Task: estimate the rev-vdW-DF2 result for F2H3Na5 (space group C2/m).
Answer: ΔEf -1.20 eV per atom